{"compound": "CdMnO2", "space_group": "P3m1", "system": "on the lattice of CdZnO2", "method": "LDA", "net magnetic moment [μB/atom]": 1.22}
{"compound": "NiPd3", "space_group": "Pm-3m", "method": "LAK", "density of states within about 0.2 eV of the Fermi level [states/eV per atom]": 1.206, "mean Fermi velocity [10⁵ m/s]": 2.955, "spin polarisation near the Fermi level [%]": -77.12, "largest spin moment on one atom [μB]": 1.131}
{"compound": "AgLaSeTe", "space_group": "R3m", "method": "PBE+D3(BJ)", "remark": "doubtful: the cell's symmetry or starting geometry may have kept it from a lower structure", "formation energy [eV/atom]": -1.08}
{"compound": "Al3GaP3As", "space_group": "Cm", "system": "-1% biaxial strain in the (001) plane", "method": "HSE06@PBE", "calculated smallest direct gap [eV]": 2.432}